Computed values

Calculations on an ordered monolayer of the carboxylic acid C13H26O2 (R-COOH → RCOO* + H*, R = dodecyl, H* on a surface anion) on bare tetragonal SrTiO3(001), SrO-ended with BEEF-vdW on rev-vdW-DF2 geometries (remark: not checked against measurements; a small difference, which magnifies errors; at one density or more, includes a rearrangement of the surface) yield a differential reaction energy per molecule from 3.30 to 4.95 molecules/nm² (negative = favorable) of -2.1 eV. Calculations on gaseous Cu(dmae)2 (name: bis(2-dimethylaminoethoxo)copper) with r2SCAN-D4//ωB97X-D3(BJ) (remark: not checked against measurements; the double hybrid and the other functionals disagree) yield an anion VDE (rearranged anion structure) of 2.19 eV. Calculations on one Re atom on free-standing monolayer 1T-TiS2 with one S vacancy in the upper face (where it lands from above) with r2SCAN+rVV10 (remark: this method missed its lab check) yield a z − z_mid, with z_mid the mid-plane of the sheet of 1.56 Å. Calculations on Mo(PF₃)₅ on the Mo/Si-terminated (110) surface of tetragonal MoSi₂ with RPBE//rev-vdW-DF2 (remark: the same calculation in rev-vdW-DF2 missed its lab check) yield a formation energy taking Mo(s), HF(g), PH₃(g) and H₂(g) as the reference states of -5.49 eV. Calculations on an O atom (bonded to 3 In; 2.74 Å from the defect) at an O vacancy with one H 2.5 Å away (charge -1; as H on metal; the missing O was bonded to 4 In; the metals nearest to the vacant site are In at 1.6 Å, In at 1.9 Å, In at 2.4 Å, In at 2.6 Å and Zn at 3.6 Å) in amorphous oxide of In and Zn in the atomic ratio 2:1 with r2SCAN meta-GGA (remark: not checked against measurements; a learned potential made the glass; it may ionize in a larger cell; metals trap two of the electrons, and in HSE06 such forms are almost never as stable as charge +1; without the cell's charged background, about 0.2 eV higher per unit of positive charge; with the core hole its sign may differ) yield an initial-state contribution to the O 1s binding energy shift from the average over O atoms in the defect-free film of -0.69 eV and an O 1s BE shift (initial state only, same atom, defective minus pristine) of 0.14 eV. With HSE06 hybrid DFT, we obtain for Os at the Ga position (Os_Ga) in gallium monoarsenide (charge 0, spin 1/2, about C3v symmetry, nucleus: Ga with 4 As at 2.45 Å, 8.09 Å from the atom with the most spin, mean of 3 alike) (remark: sensitive to the k-mesh; the isotropic part lacks core polarization) an isotropic hyperfine parameter a(⁶⁹Ga) of 32.1 MHz and a dipolar hyperfine coupling T(⁶⁹Ga) (A∥ = A_iso + 2T) of 0.95 MHz. Calculations on Al₀.₆₇Sc₀.₃₃N, layered hexagonal, buckling suppressed by constraint, cation-site dopants Ca (8.33%) and Ti (8.33%) (unstressed, disorder represented by a single Al₂₄Sc₁₆Ti₄Ca₄N₄₈ quasirandom cell) with r2SCAN+rVV10 (remark: not checked against measurements) yield a ΔE relative to wurtzite of 54.1 meV per formula unit. With rev-vdW-DF2, we obtain for the reaction Rh(acac)3* → Rh(CH3C(O)CHC(CH2)O)(acac)2* + H* on Rh(211) precovered with 5.6 Al per nm² (1.78 nm² cell, acac: acetylacetonate) a stretched C-H bond length in the TS geometry (bond breaking) of 1.48 Å, a ν_imag of the transition state (magnitude, slab frozen) of 907 cm⁻¹, a total net Bader charge of the adsorbed species in the TS geometry of -1.33 e and a change in forward activation energy on including zero-point energy of -0.15 eV. Calculations on gaseous CrO (name: chromium monoxide) with binary-encounter-Bethe (BEB) theory on G0W0 levels//ωB97X-D3(BJ) (remark: not checked against measurements) yield a peak electron-impact TICS of 6.20 Å² and an energy of the electron-impact ionisation cross-section maximum of 86 eV. Calculations on polar o-ZrO₂ co-doped on the cation sublattice with Ba (3.12%) and W (3.12%) (mechanically free, single SQS configuration Zr₃₀BaWO₆₄, uniform polarization flip, spacer layers turn polar and polar layers turn into spacers) with r2SCAN+rVV10 (remark: this method missed its lab check; real films switch at far lower fields) yield a homogeneous-switching coercive field from the path's steepest slope, forward of 7.0 MV/cm and an intrinsic coercive field for backward switching, from the steepest slope of the energy path of 7.4 MV/cm. With HSE06 (partly with r2SCAN force constants) + T-matrix and Boltzmann transport, we obtain for B at the O position (B_O) in c-diindium trioxide (q = +5, B relaxed into a vacancy–B_i-like complex, phonon–electron scattering omitted, n_def = 1 × 10^20 cm^-3) (remark: the same calculation in r2SCAN missed its lab check on dopants that give free carriers) an average phonon-defect scattering rate at 0.5 THz due to the mass difference only of 2.9e-05 ns⁻¹, an average phonon-defect scattering rate at 1 THz due to the mass difference only of 0.00044 ns⁻¹, an average phonon-defect scattering rate at 1.5 THz due to the mass difference only of 0.0021 ns⁻¹, an average phonon-defect scattering rate at 2 THz due to the mass difference only of 0.0064 ns⁻¹, an average phonon-defect scattering rate at 3 THz due to the mass difference only of 0.024 ns⁻¹ and an average phonon-defect scattering rate at 4 THz due to the mass difference only of 0.028 ns⁻¹. Calculations on a C atom (in C9H24HfN3; bonded to 3 H and N; one of 3 alike) of the adsorbed product of the step O-H* + Hf(NEtMe)4 → O-Hf(NEtMe)3* + HNEtMe on hydroxylated α-Al₂O₃(0001) (15.3 bridging OH/nm²) (surface coverage 0.73 nm⁻²) with r2SCAN on r2SCAN+rVV10 geometries (remark: the product may have lower forms) yield a C Bader charge (ground state) of 0.34 e and a full span of initial-state C 1s XPS shifts within the set of like atoms (highest − lowest) of 0.38 eV. With HSE06 on r2SCAN geometries, we obtain for an O atom (bonded to 4 In at 2.13 to 2.40 Å) in amorphous oxide of In and Zn in the atomic ratio 1:1 (defect-free, melt-quenched sample 6) (remark: such values missed their lab check; a learned potential made the glass) a nuclear quadrupole coupling constant C_Q of ¹⁷O of 2.49 MHz. Calculations on cleavage fracture on (110) planes in cubic cobalt monoaluminide (space group Pm-3m) (interlayer spacing 1.99 Å at the cut, mixed Co/Al termination on both faces) with r2SCAN meta-GGA yield a dangling-bond density of the as-cut surface of 71.1 per nm² and a longitudinal elastic constant normal to the plane of 402 GPa. Calculations on the reaction Mg-O + HCl → Mg-Cl + H-O of one molecule with one Mg-O bond in amorphous phase of MgSiO₃ (one 1.91 Å bond, chosen for its low-lying saddle point, between the attacked Mg (bonded to 5 O) and the leaving O (bonded to 1 Si and 2 Mg, at 88° and 170° to the bond)) with r2SCAN+rVV10 (remark: a learned potential made the glass; other bonds change too; the molecule falls apart with no barrier; the attacked bond doesn't fully break) yield a ΔE_ZPE for the reaction (starting from the free gas and the empty glass) of 0.15 eV. Calculations on an O atom (bonded to 3 In; 2.69 Å from the defect) at an O vacancy holding one H (charge +1; as H on metal; the missing O was bonded to 2 In and 2 Ga; nearest metals Ga at 2.0 Å, In at 2.0 Å, In at 2.2 Å, Ga at 2.5 Å and Ga at 3.7 Å) in amorphous In-Ga oxide (In:Ga = 2:1) with LAK on r2SCAN geometries (remark: such values missed their lab check; a learned potential made the glass) yield a nuclear quadrupole coupling constant C_Q of ¹⁷O of 4.58 MHz. Calculations on N adsorbed on Mo(111) (3 N adatoms per cell (5.8 nm⁻²), the most weakly bound one in its preferred site while the rest remain adsorbed) with rev-vdW-DF2 yield a h_N above the clean-surface top atomic plane of 0.38 Å, a N–Mo nearest-neighbour distance of 1.96 Å, a d(N–N) to the nearest other atom of the adlayer of 4.45 Å and a N Bader charge of -1.28 e. Calculations on an O atom (bonded to 3 Ga; 2.67 Å from the defect) at an O vacancy holding one H (charge +1; as H on metal; the missing O was bonded to 3 Ga; nearest metals Ga at 1.7 Å, Ga at 2.1 Å, Ga at 2.3 Å, Ga at 3.3 Å and Ga at 3.3 Å) in amorphous Ga2O3 with r2SCAN meta-GGA (remark: not checked against measurements; a learned potential made the glass; without the cell's charged background, about 0.2 eV higher per unit of positive charge; with the core hole its sign may differ) yield an initial-state contribution to the O 1s binding energy shift from the average over O atoms in the defect-free film of 0.09 eV and an O 1s BE shift (initial state only, same atom, defective minus pristine) of 0.17 eV. Calculations on the aqueous conversion of [Ti(C2H3O2)2(OH)3]⁻ (distorted octahedral, singlet, ligand bound by 3 carboxyl O) to [TiO(C2H3O2)2(OH)(H2O)2]⁻ (octahedral, singlet, ligand bound by 2 carboxyl O) (balanced by liquid water; ligand, in any protonation state: acetate) with ωB97M-V/SMD//B3LYP-D4 with no outer waters (remark: not checked against measurements) yield a standard ΔG at 25 °C of 15.3 kJ mol⁻¹. With rev-vdW-DF2, we obtain for *Ni(CH₂CHCH₂)₂ + *O → *Ni(CH₂CHCH₂) + *CH₂CHCH₂O on Ni(111) (remark: this method puts whole depositions too far uphill) a ΔE of reaction with adsorbates at infinite separation of 0.53 eV. Calculations on a C atom (bonded to 2 C and O) of intact adsorbed phenol on pristine NiAl (110) facet (surface coverage 1.08 nm⁻²) with r2SCAN on r2SCAN+rVV10 geometries yield a C Bader charge (ground state) of 0.30 e, a net Bader charge of the core-ionized carbon atom, core-hole charge included of -0.72 e and an increase in the adsorbate's Bader electron population with the core hole (an overestimate of the charge transfer) of 0.60. With r2SCAN molecular dynamics, we obtain for one impact of a neutral 50 eV Ar atom on SiO₂(101) (α-cristobalite), 4.9 nm⁻² single silanols + 2.5 nm⁻² added HF (projectile launched perpendicular to the surface, aimed to miss oxygen 1.1 Å deep by 1.30 Å and silicon 2.1 Å deep by 0.26 Å, 0 K substrate, depths taken from the highest host atom, negative above it) (remark: one trajectory, not a mean) a projectile depth at 26.2 fs of 0.32 Å, a projectile depth at 32.1 fs of 0.93 Å, a projectile depth at 50.3 fs of 0.94 Å, a projectile depth at 128.3 fs of -0.39 Å, a projectile depth at 208.8 fs of -1.85 Å and a projectile depth at 262.2 fs of -2.85 Å. Calculations on the Ge-Si pair (Ge_Zr–Si_Zr) in baddeleyite (zirconium(IV) oxide) (charge +1, spin 1/2, about C1 symmetry, nucleus: O with 3 Zr at 2.12 to 2.25 Å and 1 O at 2.14 Å, with the most spin) with r2SCAN on HSE06 geometries yield an e²qQ/h for ¹⁷O of -7.91 MHz and a Voronoi spin population of the atom of 0.545 electrons. Calculations on the reaction Ni(PF3)* → Ni* + PF3* on Ni-terminated δ-Ni2Si(100) (axes b < a < c) precovered with 15.3 Si per nm² (surface cell area 1.05 nm²) with r2SCAN+rVV10//rev-vdW-DF2 (remark: the same calculation in rev-vdW-DF2 missed its lab check on clean surfaces' barriers) yield a barrier height from the adsorbed reactant to the transition state of 1.22 eV and an activation barrier for the back reaction starting from separately adsorbed products of 0.22 eV.